Simulation summary

Within r²SCAN, Mg5ZnS3Se3 (R3) is found to have a mean atomic volume of 23.9 Å3/atom.

Within PET-OMat-S (machine-learned potential), TaAuAl (P4/nmm) is found to have a mean atomic volume of 17.4 Å3/atom.

Cu2InN (R-3m) was studied in HSE, where its mean atomic volume equals 13.9 Å3/atom.

Pb2Ge3C (Cm) was studied in HSE, where its mean atomic volume equals 23.8 Å3/atom.

Within r²SCAN, PdAuAg (I4mm) is found to have a mean atomic volume of 16.5 Å3/atom.

Within HSE, Ba4SbICl4 (Cm) is found to have a mean atomic volume of 39.1 Å3/atom.

AlB4P3As2 (R3m) (P = 3 GPa) was studied in PET-OMAD-S (machine-learned potential), where its mean atomic volume equals 13.6 Å3/atom.

AgMg2GaTe4 (I-42m) was studied in optPBE-vdW, where its mean atomic volume equals 33.3 Å3/atom.